DFT results

## AuCuMg4Rh2 (R-3m), neutral Au vacancy, 32-atom simulation cell
r²SCAN-L results
density of states within about 0.4 eV of the Fermi level: 0.377 states/eV per atom

## IrNiO4(110) surface (I41md), film thickness 6.6 Å
DFT (r2SCAN) results
remark: doubtful
work function: 6.68 eV

## Ca2KRbSb2 (P4mm), neutral Rb vacancy, 24-atom simulation cell
DFT (LDA) results
remark: doubtful
net spin moment of the cell: 0.000 μB
largest spin moment on one atom: 0.000 μB

## Ga3GePd4 (R3)
r²SCAN+SOC results
density of states within about 0.4 eV of the Fermi level: 0.227 states/eV per atom

## AsNbP2Ta2 (Amm2)
DFT (PBEsol) results
lowest optical phonon at the zone centre (negative if imaginary): 133.3 cm⁻¹

## AuSn4, (010)-oriented film, ~12 Å thick
hybrid DFT (HSE06) results
remark: doubtful
density of states within about 0.2 eV of the Fermi level: 0.422 states/eV per atom

## LaPdSi(11-20) surface (P63/mmc), film thickness 6.3 Å
DFT (r2SCAN) results
density of states within about 0.2 eV of the Fermi level: 0.986 states/eV per atom

## Al2MnO8W (Cmmm)
AM05 results
remark: doubtful: the gap is so narrow that the bands may be inverted
mean electron effective mass: 0.98 m_e

## Cu5PtZn6 (Immm)
DFT (PBEsol) results
lowest optical phonon at the zone centre (negative if imaginary): 66.04 cm⁻¹

## Al2GaPSb2(100) surface (Imm2), film thickness 6.3 Å
vdW-DF2 results
ionization energy: 5.18 eV

## Nb6Ag3Hg (Amm2)
PET-MAD-S 1.6 (machine-learned potential) results
transverse speed of sound in a polycrystal: 2.009 km/s
elastic Debye temperature: 257.0 K

## MoIr2Co (I4/mmm)
DFT (r2SCAN) results
volume: 13.8 Å³/atom